Computed values

At the r2SCAN+D4+SOC level, Na₂ThP₂ [P3̄m1, no. 164] (remark: doubtful: it includes the strain energy of another functional's geometry) shows a formation energy of -1.03 eV/atom.
According to LDA, the (010) NiCo₂Se₄ surface [C2/m, no. 12] (3.5 Å film) has a work function of 4.91 eV.
At the LDA level, the (110) surface of IrRh [Pmmn] (4.4 Å film) shows a work function of 5.50 eV.
According to HSE06, NbSn2 [I4/mmm] has a density of states within about 0.2 eV of the Fermi level of 0.310 states/eV per atom and a mean Fermi velocity of 7.316 10⁵ m/s.
At the HSE03+SOC level, the (100) ordered InSe₀.₅S₀.₅ surface [P2/m, no. 10] (18.5 Å film) (remark: doubtful) shows a work function of 5.38 eV.
According to PBEsol, a neutral Ir-on-Zn antisite (14-fold site) in Y5IrZn4 [P4/mmm] (40-atom cell, from the pure elements) has a formation energy of -0.98 eV.
At the HSE06 level, the (001) CaSe₂O₅ surface [C2/c, no. 15] (10.7 Å film) shows a surface energy of 0.20 J/m2.
According to revPBE0, the neutral Mn self-interstitial (Mnᵢ) in K₂H₂MnOF₅ [P2₁/m, no. 11] (44-atom cell) (remark: not the ground state; doubtful: the result may owe much to the strain of another method's geometry) has a calculated widest gap near the Fermi level of 2.209 eV and a calculated gap between filled and empty levels of 0.939 eV.